- orthorhombic strontium magnesium oxide (SrMg2O3) (Immm), (100) face, 5.0 Å film: PBEsol surface energy 1.56 J/m2